Ca2SO (P4/mmm); r²SCAN+D3(BJ) (remark: doubtful: it includes the strain energy of another functional's geometry); energy of mixing from CaS and CaO in the Fm-3m structure 301.7 meV/atom